When a neutral Ca vacancy in CaAg2 (Imma) (24-atom cell) is calculated with HSE06, the electronic density of states near the Fermi level (within about 0.4 eV) is 0.318 states/eV per atom. When Hf3Zn3N (Fd-3m, No. 227) is calculated with vdW-DF2, the electronic density of states near the Fermi level (within about 0.4 eV) is 0.610 states/eV per atom.